Calculated properties

LC-ωPBE-D3(BJ)/SMD//B3LYP-D4 run on reaction of HF with Sc(OH)2(H2O)–NHSc(OH)2(H2O) (model compound for ScN) that cleaves the Sc–N linkage in aqueous solution, 3 further explicit waters, etchant at 1 mol/L, a path on which the metal first binds the new group (remark: this method missed its lab check; the metal has fewer neighbors than in many solids, so may react far more easily than its film; the metal may hold too few waters; ωB97M-V's barriers on metals are below measured ones; forms with a further bridge, which can be much lower, were left out) finished: Gibbs free energy barrier at 25 °C (largest rise from the reactants or any preceding minimum) = 54.0 kJ mol⁻¹, log10 k (Eyring, per bond, k in s⁻¹, 25 °C, 1 M etchant) = 3.3
ωB97M-V/SMD//B3LYP-D4 run on cleavage of the Hf-O bond in HfF3-OSi(OH)3 (a model cluster for Hf silicate) by aqueous HCl, 3 further explicit waters, etchant at 1 mol/L, its parts already together, an alternative to the lowest path found, a path on which the metal first binds the new group (remark: this method missed its lab check; the metal has fewer neighbors than in many solids, so may react far more easily than its film; the metal may hold too few waters; ωB97M-V's barriers on metals are below measured ones; forms with a further bridge, which can be much lower, were left out) finished: Gibbs free energy barrier at 25 °C (largest rise from the reactants or any preceding minimum) = 43.2 kJ mol⁻¹
ωB97M-V/SMD//B3LYP-D4 run on reaction of the TiO2 model cluster Ti(OH)3-OTi(OH)3 with HF2⁻ and NH4⁺ in water that breaks the Ti–O bond, 3 further explicit waters, etchant at 1 mol/L, its parts already together, an alternative to the lowest path found, a path on which the metal first binds the new group (remark: this method missed its lab check; the metal has fewer neighbors than in many solids, so may react far more easily than its film; the metal may hold too few waters; ωB97M-V's barriers on metals are below measured ones; forms with a further bridge, which can be much lower, were left out) finished: Gibbs free energy barrier at 25 °C (largest rise from the reactants or any preceding minimum) = 61.7 kJ mol⁻¹
PBE0-D3(BJ)/SMD//B3LYP-D4 run on F⁻-induced Ge–Si bond scission in the SiGe model cluster Ge(OH)F2-SiH3 in water, 3 further explicit waters, etchant at 1 mol/L, associative path (remark: this method missed its lab check; ωB97M-V's barriers for Ge and SiGe are far above those from measured etch rates) finished: Gibbs free energy barrier at 25 °C (largest rise from the reactants or any preceding minimum) = 150.1 kJ mol⁻¹, log10 k (Eyring, per bond, k in s⁻¹, 25 °C, 1 M etchant) = -13.5
r²SCAN-D4/SMD//B3LYP-D4 run on oxidative attack of H2O2 on the Si–Sn bond of the SiH3–SnH3 cluster model of SiGeSn in water, 3 further explicit waters, etchant at 1 mol/L, a second alternative to the lowest path found, multistep oxidation (remark: this method missed its lab check) finished: Gibbs free energy barrier at 25 °C (largest rise from the reactants or any preceding minimum) = 91.8 kJ mol⁻¹
ωB97M-V/C-PCM//B3LYP-D4 run on OH⁻-driven scission of the Si–P bond of SiF3–PH2, a cluster model of P-doped silicon, in aqueous solution, 3 further explicit waters, etchant at 1 mol/L, associative path (remark: this method missed its lab check) finished: Gibbs free energy barrier at 25 °C (largest rise from the reactants or any preceding minimum) = 52.8 kJ mol⁻¹, log10 k (Eyring, per bond, k in s⁻¹, 25 °C, 1 M etchant) = 3.5
r²SCAN-D4/SMD//B3LYP-D4 run on cleavage of the Si–N bond of Si(NH2)2-NH in cyclic Si(NH2)2NH(SiH2NH)3, a cluster model for silicon nitride, by aqueous HF2⁻, 3 further explicit waters, etchant at 1 mol/L, an alternative to the lowest path found, associative path (remark: this method missed its lab check; ωB97M-V's Si-N barriers are far below those from measured etch rates) finished: Gibbs free energy barrier at 25 °C (largest rise from the reactants or any preceding minimum) = 54.7 kJ mol⁻¹
PBE0-D3(BJ)/SMD//B3LYP-D4 run on HF2⁻-driven scission of the Si–P bond of SiF3–PH2, a cluster model of P-doped silicon, in aqueous solution, 3 further explicit waters, etchant at 1 mol/L, an alternative to the lowest path found, associative path (remark: this method missed its lab check; rough, as a constrained structure stands in for a saddle) finished: Gibbs free energy barrier at 25 °C (largest rise from the reactants or any preceding minimum) = 39.9 kJ mol⁻¹
ωB97M-V/SMD//B3LYP-D4 run on F⁻-induced Si–O bond scission in the SiO2 model cluster Si(OH)2F-OSiH3 in water, 1 further explicit water, etchant at 1 mol/L, associative path (remark: this method missed its lab check; with so few waters the barrier may be far off) finished: Gibbs free energy barrier at 25 °C (largest rise from the reactants or any preceding minimum) = 64.1 kJ mol⁻¹, log10 k (Eyring, per bond, k in s⁻¹, 25 °C, 1 M etchant) = 1.6, log10 of the bimolecular Eyring rate constant per bond (L mol⁻¹ s⁻¹, 25 °C, dilute limit) = 8.9
ωB97M-V/C-PCM//B3LYP-D4 run on F⁻-induced Ge–O bond scission in the GeO2 model cluster Ge(OH)3-OGe(OH)3 in water, 6 further explicit waters, etchant at 1 mol/L, an alternative to the lowest path found, associative path (remark: this method missed its lab check) finished: Gibbs free energy barrier at 25 °C (largest rise from the reactants or any preceding minimum) = 68.8 kJ mol⁻¹
r²SCAN-D4/SMD//B3LYP-D4 run on Si–N bond cleavage by aqueous H2PO4⁻ in the silicon nitride cluster model Si(NH2)F2-N(SiH3)2, 3 further explicit waters, etchant at 1 mol/L, associative path (remark: this method missed its lab check; rough, as its top isn't a saddle; ωB97M-V's Si-N barriers are far below those from measured etch rates) finished: Gibbs free energy barrier at 25 °C (largest rise from the reactants or any preceding minimum) = 26.6 kJ mol⁻¹, log10 k (Eyring, per bond, k in s⁻¹, 25 °C, 1 M etchant) = 8.1
r²SCAN-D4/SMD//B3LYP-D4 run on reaction of Si(NH2)2(OH)-NH2 (cluster model of silicon nitride) with HO2⁻ in water that cleaves the Si-N bond of the cluster while leaving the O-O bond of HO2⁻ intact, 3 further explicit waters, etchant at 1 mol/L, an alternative to the lowest path found, associative path (remark: this method missed its lab check; ωB97M-V's Si-N barriers are far below those from measured etch rates) finished: Gibbs free energy barrier at 25 °C (largest rise from the reactants or any preceding minimum) = 39.2 kJ mol⁻¹